Formula; Space group; Case; Method; Remark; Result
CuAl5; #164; lattice fixed to that of AgAl5; HSE06; -; computed bandgap energy 0.00 eV
Ru2CuAl3; P4/mmm; -; TM; -; volume per atom 13.1 Å^3/atom
CaScCu2Pb2; #164; (0001)-plane biaxial strain: +1.5%; SevenNet-0 (machine-learned potential); -; volume per atom 22.9 Å^3/atom
Ti6IrBi; Pm-3; +1.5% biaxial strain in the (001) plane; HSE06; -; "electronic density of states near the Fermi level (within about 0.2 eV) 0.442 states/eV per atom; ΔE vs. the undeformed cell 6.535 meV/atom; mean in-plane stress σ∥ (positive = tensile) 4.076 GPa"
InGa2N2Sb; Cm; -; HSE06; -; volume per atom 19.3 Å^3/atom
delta-TiN; -; -; LDA; without LO-TO splitting; highest optical phonon frequency at Γ 554 1/cm
In4AuSbAs4; Imm2; -; HSE06; -; computed bandgap energy 0.00 eV
Ga5N2As3; #160; P = 12 GPa; MACE-MPA-0 (machine-learned potential); without LO-TO splitting; highest optical phonon frequency at Γ 605 1/cm
BeCN2; I-4m2; -1% uniaxial strain along [001]; PBEsol; -; min. optical phonon freq. at Γ (imag. as negative) 360.7 1/cm
GaAl2NP2; #8; -; M08-HX; -; computed bandgap energy 3.30 eV
TaCo2Al2; #69; -; LDA; -; net magnetic moment μ 0.52 μB/atom
Ge3Pb5; #160; -; PBEsol; -; formation energy per atom 0.33 eV per atom
Sn3MgO4; #38; strained +3% in shear between [010] and [100]; HSE06; -; computed bandgap energy 1.47 eV
Cu2HgSiSeTe3; Cm; -; BEEF-vdW; -; volume per atom 28.2 Å^3/atom
Cs2SrCdBi2; #115; lattice fixed to that of Cs2SrMgBi2; PBEsol; without LO-TO splitting; highest optical phonon frequency at Γ 138 1/cm
CoAlSi; P21/m; -; LDA; -; min. optical phonon freq. at Γ (imag. as negative) 187.4 1/cm